Calculated properties

With rev-vdW-DF2, we obtain for Ni13CoIr2 intermetallic in P4/mmm (remark: doubtful: it includes the strain energy of another functional's geometry) a formation energy from the elements of 0.12 eV/atom.
Calculations on ordered In0.25Ga0.75As0.25Sb0.75 in Amm2 with PBEsol yield a formation energy from the elements of -0.13 eV/atom.
With rVV10, we obtain for ZnPbGe4N2 in P-6m2 a formation energy from the elements of 0.34 eV/atom.
With MACE-MPA-0 (machine-learned potential), we obtain for CuAlS2 (copper aluminum disulfide) in P63/mmc a formation energy from the elements of -0.73 eV/atom.
Calculations on In3AlNAs3 in P3m1 with MS-B86bl yield a formation energy from the elements of -0.05 eV/atom.
With OFR2, we obtain for Ru8Ge (ruthenium germanide) in I4/mmm (remark: doubtful: it includes the strain energy of another functional's geometry) a formation energy from the elements of 0.07 eV/atom.
With PBEsol, we obtain for Mg3Zr4Al intermetallic in P4/mmm a formation energy from the elements of 0.00 eV/atom.
Calculations on Hf6PtSn intermetallic in P3 with PET-MAD-S 1.6 (machine-learned potential) yield a formation energy from the elements of -0.38 eV/atom.
Calculations on CsBrF6 (cesium hexafluorobromate) in R-3m with r2SCAN yield a formation energy from the elements of -1.63 eV/atom.
Calculations on Ni6Al5Sn intermetallic in Cmmm with MACE-MPA-0 (machine-learned potential) yield a formation energy from the elements of -0.52 eV/atom.
Calculations on In4BaAs2 (indium barium arsenide) in R-3m with PBEsol yield a formation energy from the elements of -0.24 eV/atom.
Calculations on Ta4B3P in R-3m with optPBE-vdW yield a formation energy from the elements of -0.63 eV/atom.
Calculations on awaruite (Ni3Fe) with r2SCAN yield a formation energy from the elements of -0.13 eV/atom.
With r2SCAN, we obtain for Sc2Mo2BC2 in P1 a formation energy from the elements of -0.46 eV/atom.
With RPA@r²SCAN, we obtain for Sc2Zn2O5 (scandium zinc oxide) in P-3m1 (remark: doubtful: it includes the strain energy of another functional's geometry) a formation energy from the elements of -2.73 eV/atom.
With HSE06, we obtain for Ni6Ga2Cd intermetallic in C2/m (remark: doubtful: it includes the strain energy of another functional's geometry) a formation energy from the elements of -0.07 eV/atom.
With r2SCAN, we obtain for CoAu3 intermetallic in I4/mmm (remark: not the ground state) a formation energy from the elements of 0.15 eV/atom.
Calculations on MgHg3S4 in C2/m with SG4 yield a formation energy from the elements of -0.35 eV/atom.
Calculations on BeCuGaSe3 (beryllium copper gallium selenide) in Cc with HSE06 yield a formation energy from the elements of -0.71 eV/atom.
With HSE06, we obtain for Ta7Ni intermetallic in I4/mmm (remark: doubtful: it includes the strain energy of another functional's geometry) a formation energy from the elements of 0.01 eV/atom.
Calculations on Sr3V2O8 (strontium orthovanadate) in C2 with PBEsol yield a formation energy from the elements of -2.89 eV/atom.
With SevenNet-0 (machine-learned potential), we obtain for CrCu5 intermetallic in C2/m a formation energy from the elements of 0.11 eV/atom.
With AM05, we obtain for TiCr2AlC2 in P63/mmc (remark: doubtful: it includes the strain energy of another functional's geometry) a formation energy from the elements of -0.39 eV/atom.
Calculations on BaMnWO6 (barium manganese tungsten oxide) in P312 with r2SCAN yield a formation energy from the elements of -2.56 eV/atom.